Computed values

formula	case	theory	remark	result
reaction Ru(Cp)* + O* → Ru(cyclo[CCHCHCHCH])* + OH* on Ru(10-11)	-	r²SCAN+rVV10//rev-vdW-DF2	this method puts whole depositions too far uphill	ΔE_r (each adsorbed species calculated separately) 0.35 eV
decomposition of the SiI adsorbate to I and Si adatoms on silicon-terminated tetragonal MoSi2(112)	-	r²SCAN+rVV10//rev-vdW-DF2	not checked against measurements; the surface itself rearranges	ΔE_r (each adsorbed species calculated separately) -0.53 eV
reaction Mo(NH3)(Cp)* → Mo(NH2)(Cp)* + H* on Mo/N-terminated β-Mo2N(001)	-	RPBE//rev-vdW-DF2	this method puts whole depositions too far uphill	ΔE_r (each adsorbed species calculated separately) -1.17 eV
clean Co(0001)	reaction WCl5 → WCl4* + Cl*, 0.84 nm² supercell	rev-vdW-DF2//r²SCAN+rVV10	not checked against measurements; its electronic state is in doubt	reaction energy before product desorption, relative to the separated reactants, with the surface annealed -4.25 eV
surface reaction CH3C(CH2)OH_ads → CH3C(CH)OH_ads + H_ads on single-crystal Rh(211)	-	r²SCAN+rVV10//rev-vdW-DF2	not checked against measurements; the slab's lower magnetic state isn't used	ΔE_r (each adsorbed species calculated separately) -0.04 eV
Langmuir–Hinshelwood step AlBr(a) + H(a) → Al(a) + HBr(a) on the (321) face of Mo	-	r²SCAN+rVV10//rev-vdW-DF2	this method puts whole depositions too far uphill	ΔE_r (each adsorbed species calculated separately) 2.54 eV
methylated amorphous SiO2 (a model of SiOCH), with 2.8 Si-CH3 and 1.4 OH per nm², carrying the product of O-H* + Ru(cymene)(chd) → O-Ru(cymene)(chd·H)*	reaction Ru(cymene)(chd·H)* + H2 → Ru(chd·H)(H2)* + cymene (with further changes of bonds), 1.45 nm² supercell	ωB97M-V//r²SCAN+rVV10	not checked against measurements; one patch of a glass that a learned potential made; other bonds change too; the slab may have a lower form	ΔE_rxn (separated reactants → adsorbed products) 0.63 eV; ΔE_rxn (separated reactants → separated products) 1.52 eV; desorption energy of the gaseous by-product 0.88 eV
reaction cyclo[CH2CH2CH2CH2CH]* → cyclo[CH2CH2CH2CHCH]* + H* on N-terminated ε-TaN(10-11)	-	rev-vdW-DF2	not checked against measurements	ΔE_r (each adsorbed species calculated separately) -0.78 eV
Al(N(CH3)2)Cp* → Al(N(CH3)2)* + Cp* on Al/Ir-terminated IrAl(110) (* = adsorbed)	-	r²SCAN+rVV10//rev-vdW-DF2	this method puts whole depositions too far uphill	ΔE_r (each adsorbed species calculated separately) 0.18 eV
the reaction N2H4* → NH2NH* + H* on W(110)	-	r²SCAN+rVV10//rev-vdW-DF2	not checked against measurements	ΔE_r (each adsorbed species calculated separately) -1.48 eV
surface reaction CCHCH2CCCH2CH2CHO_ads → CCHCH2CCCH2CH2CO_ads + H_ads on single-crystal Ir(211)	-	RPBE//rev-vdW-DF2	not checked against measurements	ΔE_r (each adsorbed species calculated separately) -0.81 eV
otherwise H-covered Si(001)-2×1	reaction Br* + H* → HBr(g) (recombinative desorption) at the two atoms of one dimer (Ge-Br and Ge-H), 2.36 nm² cell	RPBE//r²SCAN+rVV10	not checked against measurements	reaction energy with products at infinite separation 1.72 eV; surface reaction energy excluding product desorption 1.70 eV; desorption energy of the gaseous product 0.01 eV
surface reaction CHCHC_ads → CHC_ads + CH_ads on RuAl(100), Al termination	-	RPBE//rev-vdW-DF2	not checked against measurements	ΔE_r (each adsorbed species calculated separately) 1.00 eV
clean Cu(111)	reaction Hf(OtBu)4 → Hf(OtBu)3* + OtBu* (Hf(OtBu)4 = tetrakis(tert-butoxo)hafnium), 1.48 nm² supercell	optB88-vdW//r²SCAN+rVV10	not checked against measurements	reaction energy before product desorption, relative to the separated reactants, with the surface annealed -1.66 eV
reaction SiHCl2(a) → SiHCl(a) + Cl(a) on IrSi(011), Si termination, b < a < c axis convention	-	RPBE//rev-vdW-DF2	not checked against measurements	ΔE_r (each adsorbed species calculated separately) -0.46 eV
model native oxide of W: a-WO3, 4.1 OH nm⁻²	reaction Ru(tmm)(CO)3 → Ru(tmm)(CO)2* + CO (Ru(tmm)(CO)3 = tricarbonyl(trimethylenemethane)ruthenium) at a full inhibitor layer of trimethoxy(propyl)silane (bound by Si(nPr)(OMe)3 + H* → SiC5H13O2* + CH4O; 2.0 per nm²), less one molecule per cell,, 1.46 nm² supercell	rev-vdW-DF2//r²SCAN+rVV10	not checked against measurements; one patch of a glass that a learned potential made	ΔE_rxn (separated reactants → separated products) 1.22 eV